Compound	Case	Functional	Remark	Transition level above valence band of monolayer MoS2 (-1/-2) [eV]	Transition level below conduction band of monolayer MoS2 (-1/-2) [eV]	Transition level above valence band of amorphous HfO2 (-1/-2) [eV]	Transition level below conduction band of amorphous HfO2 (-1/-2) [eV]
interstitial O atom close to the interface of amorphous HfO₂ with single-layer MoS₂	z = 3.7 Å into a-HfO₂ (z = 0 at interface 2), bonding neighbors: q = +1, 1 Hf + 1 O, and q = -2, 3 Hf	HSE06+D3(BJ)	one site in one model; a metastable level; not converged with the cell's size; its depth differs with its charge; this method missed its lab check	0.66	1.46	1.53	4.03